Calculated properties

α-cristobalite SiO2(101) with 4.9 single silanols per nm², reaction O-H* + PO(OMe)3 → O-PO(OMe)2* + MeOH (first ligand exchange), 1.63 nm² cell by ωB97M-V//r2SCAN+rVV10 (remark: not checked against measurements) => pre-reaction adsorption energy, negative when bound -1.19 eV, energy of the separated products relative to the separated reactants -0.66 eV, reaction energy ΔE, separated reactants → separated products, at the most favorable site found -0.74 eV, energy change from separated reactants to products still adsorbed on the surface -1.12 eV, energy of desorption of the gaseous product 0.46 eV
Zr-doped Sr4Ti3O10 (Ruddlesden-Popper phase, 1 Ti replaced per 2 formula units), stress-free, space group C2/m, the ideal Ruddlesden-Popper cell's axes a ≤ b by PBEsol on r2SCAN+rVV10 geometries (remark: this method missed its lab check) => ε_∞,aa 5.49, high-frequency dielectric constant along b 5.49, ε_∞ along c 5.31
H2 adsorbed on Rh(111) precovered with 11.9 O per nm², 1.01 nm² cell by rev-vdW-DF2 (remark: this method missed its lab check on clean surfaces; it may split as it lands) => adsorption energy penalty vs. the clean surface (positive = weaker binding) 0.37 eV
F at the W(001)/TiN(001) coincidence interface, substituting on the most compressed W site, one solute atom per 0.80 nm², matched at 8:9 surface cells, rotated by 45°, TiN strained by -0.2% and -0.2% by DFT-r2SCAN (remark: not checked against measurements; an idealized interface, with no sites tried inside the TiN; the solute relaxes over 1 Å off that site) => dopant or impurity segregation energy, bulk W substitutional site as zero (negative if trapped) -4.44 eV
Al(Me-amd)(CH3)2 adsorbed on Al-terminated RuAl(100), Me-amd: N,N'-dimethylacetamidinate by rev-vdW-DF2 => adsorption-induced change in zero-point energy 0.02 eV, net charge of the adsorbed species by Bader analysis -1.91 e, adsorption-induced work function change at a coverage of one adsorbate per 1.07 nm² -0.16 eV, highest harmonic wavenumber of the adsorbate 3043 cm^-1
gaseous SnF4(NMe3), name: tetrafluoro(trimethylamine)tin by ωB97M-V//ωB97X-D3(BJ) (remark: not checked against measurements) => vertical ionization energy 11.43 eV, adiabatic ionisation energy (cation relaxes to weakly associated fragments) 8.98 eV, electron affinity (vertical) 0.04 eV, EA_adiab 1.43 eV, VDE (anion) 2.95 eV
dissociation of adsorbed CH3OH into adsorbed CH3O and H on the Al/Sc-terminated Al3Sc(111) surface by optB88-vdW//rev-vdW-DF2 (remark: not checked against measurements) => reaction energy relative to isolated adsorbed species, without coadsorbate interactions -1.36 eV
(10-14)-oriented CoCl2 surface, top Co atom (originally bonded to 5 Cl) carrying 1 acac (the surface has 1 Cl fewer), 1.49 nm² cell by r2SCAN+rVV10 => q_Bader(Co) 1.25 e, total ligand charge by Bader partitioning -0.63 e, outward displacement of the Co atom 0.10 Å, d_min(Co–surface) 2.33 Å, remaining back-bond count of the Co atom to the surface 4
gaseous Mo(allyl)(CO)2, name: (allyl)dicarbonylmolybdenum by binary-encounter-Bethe (BEB) theory on Hartree-Fock orbitals with an ωB97M-V threshold (remark: not checked against measurements; Hartree-Fock's electronic state may differ from DFT's; a ground state's spin is unsure) => electron-impact ionization rate constant (Maxwellian EEDF, T_e = 2 eV) 9.8e-16 m³/s, electron-impact ionization rate constant (Maxwellian EEDF, T_e = 3 eV) 5.7e-15 m³/s, electron-impact ionization rate constant (Maxwellian EEDF, T_e = 5 eV) 2.9e-14 m³/s, electron-impact ionization rate constant (Maxwellian EEDF, T_e = 10 eV) 1.3e-13 m³/s
hydroxylated monoclinic HfO2(001) surface (7.6 bridging OH/nm²), surface O atom (bonded to 2 Hf, and to Hf of the adsorbate; 0.7 Å below the adsorbate-free surface's top heavy atom) beside the adsorbed product of the step O-Hf(NEtMe)3* + H2O → O-Hf(NEtMe)2(OH)* + HNEtMe (earlier: Hf(NEtMe)4 binds at O-H and loses NEtMe as HNEtMe), coverage 0.95 per nm² by r2SCAN on r2SCAN+rVV10 geometries (remark: the product may have lower forms) => net Bader charge of the oxygen atom in the ground state -1.32 e, Bader charge of O with the core hole (hole charge included) -0.80 e
a-In–Ga–Zn–O with cation ratio In:Ga:Zn = 5:1:3, In atom (neighbours O at 2.10, 2.13, 2.16, 2.17 and 2.37 Å; nearest metal Zn at 3.14 Å; 4.16 Å from the defect) at an O vacancy (charge +1; the missing O was bonded to 3 In and 1 Zn; nearest metals Zn at 1.8 Å, In at 2.1 Å, In at 2.2 Å, In at 2.8 Å and Zn at 3.0 Å) by DFT-r2SCAN (remark: not checked against measurements; a learned potential made the glass; it may ionize in a larger cell; this method's Ga and In couplings were 30 to 70% too small in two measured radicals; the isotropic part lacks core polarization; this form is never the stable one in HSE06) => ¹¹⁵In Fermi contact hyperfine coupling 175 MHz, weakest principal hyperfine coupling to the indium-115 nucleus 173 MHz, A_mid(¹¹⁵In) (hyperfine principal value of intermediate magnitude) 174 MHz, largest-magnitude eigenvalue of the In-115 hyperfine matrix 178 MHz
gas-phase reaction Bi(OMe)3 + H2O → Bi(OH)(OMe)2 + MeOH by PBE0-D3(BJ) (remark: not checked against measurements) => reaction enthalpy ΔH_r at T = 298 K 2.3 kJ mol⁻¹, ΔS_rxn at 298 K and 1 bar 33 J/(mol K)